transition-state theory on rev-vdW-DF2//r2SCAN+rVV10 run on methylated amorphous SiO2 as a model for SiOCH, with 2.8 Si–CH3 nm⁻² and 1.4 OH nm⁻², reaction O-H* + RuCpEt(CO)2 → O-Ru(C5H5)(CO)2* + C2H6 (RuCpEt(CO)2 = dicarbonyl(cyclopentadienyl)(ethyl)ruthenium) at a full inhibitor layer of (dimethylamino)trimethylsilane (bound by SiMe3(NMe2) + H* → SiC3H9* + C2H7N; 0.7 per nm²), 1.45 nm² cell, gas at 10 Pa (remark: not checked against measurements; a higher saddle may lie on the way; an unconfirmed saddle; one patch of a glass that a learned potential made; the slab may have a lower form; with estimated vibrations) finished: common logarithm of the forward reaction rate coefficient (per second, from the adsorbed state) at 250 °C = -13.0